compound	system	theory	remark	result
hydroxylated α-cristobalite SiO2(101) (single silanols, 4.9 OH/nm²)	reaction O-H* + BCl3 + pyridine → O-BCl2* + pyridine·HCl (first ligand exchange), 1.63 nm² cell	r2SCAN+rVV10	the saddle covers only a later part of the step	change in the cell's outward dipole (at the transition state, from the surface before the step) 0.30 e Å; Hirshfeld charge of the reacting O atom (at the transition state) -0.27 e; Hirshfeld charge of the reacting H atom (at the transition state) 0.10 e; Hirshfeld charge of the reacting B atom (at the transition state) 0.19 e; Hirshfeld charge of the reacting Cl atom (at the transition state) -0.19 e
Si(110), with one F on each top Si atom	etch step H(g) → H (on the site's own Si), with the surface's Si-Si parted (the first reaction of H• near the Si-Si back bond of (*Si)(*SiF)SiF2; once the site has reacted with 1 F2), 1.25 nm² cell	r2SCAN+rVV10	-	change in the cell's outward dipole (with the products adsorbed, from the surface before the step) 0.09 e Å
(110)-oriented germanium in which every top surface atom carries one H atom	etch step F2(g) → 2 F (together on the site's own Ge), with the surface's Ge-Ge and Ge-Ge parted, and Ge-Ge formed (the first reaction of F2 near the Ge-H end group's bond of (*Ge)(*GeH)2GeH), 1.36 nm² cell	r2SCAN+rVV10	-	change in the cell's outward dipole (with the products adsorbed, from the surface before the step) -0.54 e Å
H/Si0.5Ge0.5(100)-(2×1) at a coverage of one H on each dimer atom	etch step (*Ge)SiH3 + *Ge-H → *Ge + *Ge + SiH4(g) (SiH4 leaving, with a neighbour's H; once the site has reacted with 2 H2), at the Si that starts bonded to H at 1.48, H at 1.48, H at 1.49 and Ge at 2.39 Å, whose 2.39 Å bond breaks, 1.22 nm² cell	r2SCAN+rVV10	one random arrangement of the alloy	change in the cell's outward dipole (at the transition state, from the surface before the step) 0.10 e Å; Hirshfeld charge of the reacting Si atom (at the transition state) 0.29 e; Hirshfeld charge of the reacting H atom (at the transition state) -0.08 e
β-Si3N4(0001) at 6.0 Si-H/nm² plus 6.0 NH/nm²	etch step (*N)2(*NH)SiH + HF(g) + NH3(g) → (*N)2(*NH)SiF + H2(g) + NH3(g) (HF replacing H, with NH3 as the proton's relay), 1.50 nm² cell	r2SCAN+rVV10	-	change in the cell's outward dipole (after the step, with any gaseous product gone, from the surface before the step) -0.10 e Å